DFT results

According to r2SCAN meta-GGA, the (111) facet of tetragonal PdPt9 (space group P4/m) has a surface formation energy of 1.9 J/m².

According to r2SCAN meta-GGA, the (101) facet of orthorhombic MnIrSi (space group Pnma) has an electron work function of 4.5 eV.

At the r2SCAN meta-GGA level, monoclinic Ca3CTe (space group C2/m) (remark: the magnetic order is undecided) shows a largest site-resolved magnetic moment of 0.03 μ_B, a magnetization of 0.01 T and a Fermi-level spin polarization magnitude of 10 %.

At the r2SCAN+U level, monoclinic Ni3Mn2NbO8 (space group C2/m) shows a bulk modulus B of 161 GPa.

At the r2SCAN meta-GGA level, orthorhombic Ge3O5 (space group Pmn21) shows a total magnetic moment per atom of 0.0 μB per atom.

According to r2SCAN meta-GGA, monoclinic Ru6Si (space group P21/m) has a formation enthalpy of -0.1 eV per atom.

At the r2SCAN+U+rVV10 level, tetragonal CrWF7 (space group P42/mmc) shows a density ρ of 4.15 g/cc and an energy above the lowest-energy combination of other phases of 123 meV atom⁻¹.

According to r2SCAN meta-GGA, monoclinic LiSrCuO2 (space group Cm) has a total magnetic moment per atom of 0.0 μB per atom.

At the r2SCAN meta-GGA level, rock salt beryllia shows a density ρ of 3.50 g/cc and a cohesive energy (E_coh) of 5.79 eV per atom. Experimentally, BeO (P63mc) has a density of 3.008 g/cm³ (298 K) and a cohesive energy of 1183.1 kJ/mol (298 K, standard enthalpy of atomisation).

According to r2SCAN meta-GGA, YMo4Fe8 (space group I4/mmm) has a density ρ of 8.28 g/cc, an energy above the lowest-energy combination of other phases of 72 meV atom⁻¹, a cohesive energy (E_coh) of 4.85 eV per atom and a D(EF) of 0.61 per eV per atom.

According to r2SCAN+rVV10, cubic beryllium phosphide (Be3P2) (space group Pn-3m) has a formation enthalpy of -0.1 eV per atom.

According to r2SCAN+rVV10, orthorhombic TaNF2 (space group Pmc21) has a volume per atom of 16 Å³ per atom.

According to r2SCAN meta-GGA, monoclinic SrCa2BiN3 (space group P21/m) has a volume per atom of 22 Å³ per atom.

At the DFT (PBEsol) level, the (111) facet of tetragonal NiPd2Cu (space group P4/mmm) shows a surface formation energy of 1.8 J/m².

According to PBEsol+DMFT at 600 K with a fixed double counting, trigonal FePd2Al3 (space group P-3m1) (double counting: fixed, bands: pbesol, kelvin: 600) has a share of the density of states projected onto magnetic ions at the poorer gap edge in dynamical mean-field theory (0 if there is no gap or a wide band sets it) of 0.00 %.

At the r2SCAN meta-GGA level, cubic Lu3GaC (space group Pm-3m) shows a volume per atom of 21 Å³ per atom.

According to r2SCAN+rVV10, the (001) surface of BaAgCuSiSe4 (space group I-4) (remark: may be polar) has a surface formation energy of 0.7 J/m².

According to r2SCAN meta-GGA, tetragonal Mn2NiAs2 (space group P-4m2) has a volume per atom of 16 Å³ per atom.

At the r2SCAN+U level, monoclinic FeZrO4 (space group P21/c) shows a calculated band-gap energy of 1.1 eV.

According to r2SCAN meta-GGA, Mo6AgC (space group R-3) has a formation enthalpy of 0.3 eV per atom.

At the r2SCAN meta-GGA level, hexagonal Ta2CN (space group P63/mmc) shows a G of 182.1 GPa and a Young's modulus of 461 GPa.

At the r2SCAN meta-GGA level, monoclinic Sr2NbN3 (space group C2/c) (treated as non-magnetic) shows a formation enthalpy of -1.3 eV per atom.

According to r2SCAN meta-GGA, tetragonal Cu3Zn3In (space group P4/nmm) has a volume per atom of 14 Å³ per atom.

At the r2SCAN meta-GGA level, triclinic ZrTaN3 (space group P1) shows a density ρ of 8.43 g/cc, an energy above the lowest-energy combination of other phases of -25 meV atom⁻¹ and a cohesive energy (E_coh) of 7.15 eV per atom.

At the HSEsol level, orthorhombic NaAlGe (space group Pnma) shows a calculated direct gap Eg^dir of 0.64 eV, a calculated band gap in the presence of spin-orbit coupling of 0.40 eV, a density ρ of 3.43 g/cc and an energy above the lowest-energy combination of other phases of 23 meV atom⁻¹.

At the r2SCAN meta-GGA level, cubic HfTi6Mn8Al (space group Pm-3m) shows a formation enthalpy of -0.1 eV per atom.

At the r2SCAN meta-GGA level, hexagonal Mn2Ge (space group P63/mmc) shows a G of 45 GPa and a Young's modulus of 115 GPa.

At the r2SCAN meta-GGA level, monoclinic Lu3O4 (space group C2/m) shows a total magnetic moment per atom of 0.0 μB per atom.

At the r2SCAN+U level, Fe2GaVO6 (space group R3) shows a largest site-resolved magnetic moment of 3.94 μ_B, a magnetization of 0.93 T and an energy advantage of parallel spin alignment over the best alternative arrangement of -118 meV per magnetic atom.

At the r2SCAN meta-GGA level, tetragonal Ba2WS5 (space group I4mm) shows a total magnetic moment per atom of 0.0 μB per atom.

According to r2SCAN meta-GGA, tetragonal Na2La2Sb2O (space group I4/mmm) has a density ρ of 4.63 g/cc, an energy above the lowest-energy combination of other phases of 184 meV atom⁻¹, a cohesive energy (E_coh) of 4.06 eV per atom and a D(EF) of 0.17 per eV per atom.

At the r2SCAN meta-GGA level, the (110) facet of L21 Ru2MnGa shows an electron work function of 4.6 eV.